Formula; Symmetry; System; Functional; Remark; Result
wurtzite AlN; P63mc; Hf on Al's site next to a vacancy of N, charge +1, spin 1/2, about Cs symmetry, nucleus: N with 4 Al at 1.87 to 1.90 Å, 3.61 Å from the atom with the most spin, mean of 2 alike; PBEsol on HSE06 geometries; -; "a_iso(¹⁴N) 15.5 MHz; axial part b of the ¹⁴N hyperfine interaction (A∥ = a_iso + 2b) 2.84 MHz; ¹⁴N quadrupole coupling constant e²qQ/h -0.14 MHz; integrated spin magnetization in the atom's Voronoi volume 0.061 electrons"
zinc-blende boron nitride; -; Si(B)-C(B) associate, charge +1, spin 1/2, about Cs symmetry, nucleus: N with 2 B at 1.49 Å and 1 Si at 1.63 Å, 2.07 Å from the atom with the most spin; r2SCAN on HSE06 geometries; "this charge is never the stable one; in a test radical the isotropic part was over 25% off the all-electron value"; "a_iso(¹⁴N) 69.0 MHz; axial part b of the ¹⁴N hyperfine interaction (A∥ = a_iso + 2b) 7.39 MHz"
wurtzite GaN; P63mc; Sc on Ga's site next to a vacancy of N, charge -1, spin 1, about Cs symmetry, nucleus: N with 4 Ga at 1.94 to 1.99 Å, 4.33 Å from the atom with the most spin, mean of 2 alike; DD-PBE0 on HSE06 geometries; the ground state is unsure; "a_iso(¹⁴N) 7.70 MHz; axial part b of the ¹⁴N hyperfine interaction (A∥ = a_iso + 2b) 0.88 MHz; ¹⁴N quadrupole coupling constant e²qQ/h 0.18 MHz; integrated spin magnetization in the atom's Voronoi volume 0.036 electrons"
beta-Si3N4; P63/m; O on N's site next to Si on N's site, charge -1, spin 1/2, on the N site with 3 Si at a mean 1.74 Å and the N site with 3 Si at a mean 1.74 Å, about C1 symmetry, nucleus: N with 3 Si at 1.72 to 1.78 Å, 1.78 Å from the atom with the most spin; r2SCAN on HSE06 geometries; in a test radical the isotropic part was over 25% off the all-electron value; "a_iso(¹⁴N) 16.8 MHz; axial part b of the ¹⁴N hyperfine interaction (A∥ = a_iso + 2b) 1.80 MHz"